[DFT-PBEsol] ordered SnSb0.5As2.5 in Fmm2 (remark: doubtful: the cell and its end members may not have kept one structure): enthalpy of mixing ΔH_mix from the Pmm2 end members SnSb3 and SnAs3 = -18.22 meV/atom
[r2SCAN+SOC] Sn2Sb3As3 in Fmm2 (remark: doubtful: the cell and its end members may not have kept one structure): enthalpy of mixing ΔH_mix from the Pmm2 end members SnSb3 and SnAs3 = -13.99 meV/atom
[RPA@r2SCAN] SnSb2As in Pmm2 (remark: doubtful: the cell and its end members may not have kept one structure): enthalpy of mixing ΔH_mix from the Pmm2 end members SnSb3 and SnAs3 = 6.706 meV/atom